DFT-HSE06 run on AlN, Si substitutional on N (Si(N)), charge 0, spin 1/2, about C1 symmetry, nucleus: Al with 3 N at 1.87 to 1.88 Å and 1 Si at 2.22 Å, 2.22 Å from the atom with the most spin (remark: the isotropic part lacks core polarization) finished: ²⁷Al Fermi contact coupling A_iso = -14.9 MHz, ²⁷Al anisotropic hyperfine constant b (A∥ = a + 2b) = 1.18 MHz
PBEsol on HSE06 geometries run on corundum (Al2O3), complex formed by a C substitutional on Al and an Al-site vacancy (C(Al)–V(Al)), charge 0, spin 1, about C1 symmetry, nucleus: Al with 6 O at 1.89 to 1.95 Å, part of the defect, 3.71 Å from the atom with the most spin (remark: the ground state is unsure; the isotropic part lacks core polarization) finished: ²⁷Al Fermi contact coupling A_iso = -0.27 MHz, ²⁷Al anisotropic hyperfine constant b (A∥ = a + 2b) = 0.18 MHz